Computed values

Y2MnSnO6 in No. 146, neutral H interstitial, 40-atom supercell
functional: DFT-r2SCAN
net μ_spin per cell: 19 Bohr magnetons
maximum spin magnetic moment on a single atom: 4.296 Bohr magnetons

AgVF6 (100) in No. 12, 11.8 Å thick film
functional: DFT-HSE06
computed direct gap E_g,dir: 2.075 eV

CaYIr (110) in No. 216, 7.1 Å thick film
functional: r2SCAN+D3(BJ)-ATM+SOC
electron affinity χ: 3.0 eV

AgCrTe2 (11-20) in No. 166, 3.9 Å thick film
functional: DFT-HSE06
spin polarization near the Fermi level: 100 %
maximum spin magnetic moment on a single atom: 3.589 Bohr magnetons